| Formula | Space group | System | Functional | Remark | Result |
|---|---|---|---|---|---|
| CsKLiInCl6 | P3m1, #156 | - | r²SCAN | - | mean clamped-ion dielectric constant 2.671; direction-averaged n(0) 1.634; double refraction (n_e − n_o) 0.007 |
| Au2AsPSe8 | P1, #1 | - | vdW-DF-cx | - | cell volume per atom 28.5 Å^3/atom |
| TiV3NiZn | I4/mmm, #139 | - | r²SCAN | - | N(E) within ~0.4 eV of E_F 0.985 states/eV per atom; maximum zone-centre phonon frequency ω_max of the modelled cell 332.9 cm⁻¹ |
| W2Co | I4/mcm | - | revTPSS | doubtful: it includes the strain energy of another functional's geometry | E_f 0.01 eV/atom |
| Mn5Fe | P-62m, #189 | +1.12% shear strain between [11-20] and [1-100] | PET-OMat-S (machine-learned potential) | - | minimum optical phonon frequency ω_min at the Γ point (imaginary modes negative) 155.9 cm⁻¹ |
| Ti2NbAl3 | P-6m2, #187 | - | GGA-PBEsol | - | c-axis resistivity–mean free path product 22.92 10⁻¹⁶ Ω m² |
| Li5AgCu4 | Cmmm, #65 | -2.25% uniaxial strain along [100], other dimensions held | HSE12 | - | calculated energy gap 0.00 eV |
| tetragonal CsN3 | I4/mcm | - | r²SCAN+D3(BJ)-ATM | - | cell volume per atom 21.5 Å^3/atom |
| InNH2 | R3m | - | rev-vdW-DF2 | - | cell volume per atom 13.3 Å^3/atom |
| WMo2STe3Se2 | Cm | +3% biaxial strain in the (001) plane, other dimensions held | rVV10 | without LO-TO splitting | top zone-centre optical mode 337 cm⁻¹ |
| ZrZn7 | Fm-3m, #225 | - | GAM | - | N(E) within ~0.2 eV of E_F 0.796 states/eV per atom |
| ordered TiPtNiIn0.5Al0.5 | P-4m2, #115 | +1% uniaxial strain along [001], other dimensions held | r²SCAN | - | minimum optical phonon frequency ω_min at the Γ point (imaginary modes negative) 64.66 cm⁻¹ |
| La2C2P4ClF | Pm | - | HSE | - | electron effective mass m* 0.50 m0 |
| WVC2 | P31m, #157 | - | r²SCAN | - | phonon-limited basal-plane resistivity at room temperature 37.71 uOhm cm; ρ_c (phonon-limited, 300 K) 78.28 uOhm cm; dimensionless electron–phonon coupling λ_el-ph 0.589; average distance an electron travels between collisions at room temperature 3.725 nm |
| GaI | C2/m | - | HSE06+D3(BJ) | - | calculated energy gap 1.11 eV |
| Sb4Se3 | R-3m, #166 | +2% uniaxial strain along [1-100] | rVV10 | - | E_strained − E_unstrained 1.961 meV atom⁻¹; uniaxial tensile stress (negative in compression) 1.058 GPa |